First-principles data

Task: estimate the r2SCAN result for CoPd (#51).
Answer: mean Bader charge (Co) 0.40 e and mean Bader charge (Pd) -0.40 e

Q: What does r2SCAN give for Sr2Ni2In (#15)?
A: The mean Bader charge (Sr) is 1.24 e, the mean Bader charge (Ni) is -0.91 e and the mean Bader charge (In) is -0.66 e.

Q: What does r²SCAN+U+rVV10 give for Na2CuPdBr6 (P21/c)?
A: The mean Bader charge (Na) is 0.88 e, the mean Bader charge (Cu) is 0.65 e, the mean Bader charge (Pd) is 0.63 e and the mean Bader charge (Br) is -0.51 e.

Task: estimate the r²SCAN+rVV10 result for PbSn3Br8 (#166).
Answer: mean Bader charge (Pb) 1.19 e, mean Bader charge (Sn) 1.19 e and mean Bader charge (Br) -0.59 e

Q: What does r2SCAN give for LaIrPtGa2 (#129)?
A: The mean Bader charge (La) is 1.68 e, the mean Bader charge (Ir) is -1.06 e, the mean Bader charge (Pt) is -1.51 e and the mean Bader charge (Ga) is 0.45 e.

Q: What does r²SCAN+rVV10 give for C14H15NO4 (P-1)?
A: The mean Bader charge (C) is 0.32 e, the mean Bader charge (H) is 0.11 e, the mean Bader charge (O) is -1.21 e and the mean Bader charge (N) is -1.26 e.

Task: estimate the r²SCAN+rVV10 result for C10H8CdClN3O2 (#2).
Answer: mean Bader charge (Cd) 1.28 e, mean Bader charge (C) 0.40 e, mean Bader charge (O) -1.26 e, mean Bader charge (N) -0.98 e, mean Bader charge (H) 0.11 e and mean Bader charge (Cl) -0.67 e

Task: estimate the r²SCAN+rVV10 result for USbSe4 (#12).
Answer: mean Bader charge (U) 1.97 e, mean Bader charge (Sb) 1.07 e and mean Bader charge (Se) -0.76 e

Q: What does r2SCAN give for CrPN3 (#38)?
A: The mean Bader charge (Cr) is 1.80 e, the mean Bader charge (P) is 3.60 e and the mean Bader charge (N) is -1.80 e.

Q: What does r2SCAN give for Ti6RuAl (#12)?
A: The mean Bader charge (Ti) is 0.52 e, the mean Bader charge (Ru) is -2.79 e and the mean Bader charge (Al) is -0.35 e.

Task: estimate the r2SCAN result for LiSrSnN (#107).
Answer: mean Bader charge (Li) 0.86 e, mean Bader charge (Sr) 1.42 e, mean Bader charge (Sn) -0.46 e and mean Bader charge (N) -1.82 e

Task: estimate the r²SCAN+U result for RbCr2HfO8 (#12).
Answer: mean Bader charge (Rb) 0.91 e, mean Bader charge (Cr) 2.18 e, mean Bader charge (Hf) 2.76 e and mean Bader charge (O) -1.00 e

Task: estimate the r2SCAN result for Rb3Sc(BO3)2 (#164).
Answer: mean Bader charge (Rb) 0.84 e, mean Bader charge (Sc) 2.17 e, mean Bader charge (B) 2.39 e and mean Bader charge (O) -1.58 e

Q: What does r²SCAN+rVV10 give for Ni2PdTe3 (#11)?
A: The mean Bader charge (Ni) is 0.07 e, the mean Bader charge (Pd) is -0.17 e and the mean Bader charge (Te) is 0.01 e.

Q: What does r2SCAN give for Zr3Rh2Si4 (#12)?
A: The mean Bader charge (Zr) is 1.57 e, the mean Bader charge (Rh) is -1.31 e and the mean Bader charge (Si) is -0.52 e.

Task: estimate the r2SCAN result for Zr3Ti2In3 (#193).
Answer: mean Bader charge (Zr) 0.99 e, mean Bader charge (Ti) 0.97 e and mean Bader charge (In) -1.64 e